{"compound": "tetragonal AuNpN", "space_group": "P4/nmm, tetragonal", "system": "(102) facet", "method": "r2SCAN meta-GGA", "work function φ [eV]": 3.6}
{"compound": "P4/nmm ThOSe(001) on Pm-3m BaSnO3(100), fit 3", "method": "r2SCAN+rVV10 with HSE06 band edges", "valence band lineup (ThOSe measured from BaSnO3) [eV]": 1.73, "conduction band lineup (ThOSe measured from BaSnO3) [eV]": 0.453}
{"compound": "monoclinic LaTaO4(100) on cubic Li2Te(110)", "method": "r2SCAN+rVV10", "ideal work of separation [J m-2]": 0.672, "shortest nearest-neighbor distance across the interface [Å]": 1.85, "interface dipole potential [eV]": -0.200}
{"compound": "rhombohedral GeSb2Te4(0001) on zinc-blende ZnTe(111)B", "method": "r2SCAN+rVV10", "ideal work of separation [J m-2]": 0.384, "shortest nearest-neighbor distance across the interface [Å]": 2.69, "interface dipole potential [eV]": -1.28}
{"compound": "rhombohedral Ga2O3(0001) on cubic Rb2Se(111)", "method": "r2SCAN+rVV10", "ideal work of separation [J m-2]": 0.809, "shortest nearest-neighbor distance across the interface [Å]": 2.61, "interface dipole potential [eV]": 2.95}
{"compound": "rhombohedral Bi2GeTe4(0001) on cubic CdS(111)A", "method": "r2SCAN+rVV10", "ideal work of separation [J m-2]": 0.371, "shortest nearest-neighbor distance across the interface [Å]": 3.18, "interface dipole potential [eV]": -0.434}
{"compound": "orthorhombic CaAg(001) on cubic CoSi2(111)", "method": "r2SCAN+rVV10", "ideal work of separation [J m-2]": 2.23, "shortest nearest-neighbor distance across the interface [Å]": 2.49, "contact potential difference [eV]": -2.01}
{"compound": "P63/mmc V2AlC(0001) on I-42d CuGaS2(103), fit 2", "method": "r2SCAN+rVV10", "remark": "this method failed a lab check: work of separation", "ideal work of separation [J m-2]": 3.16}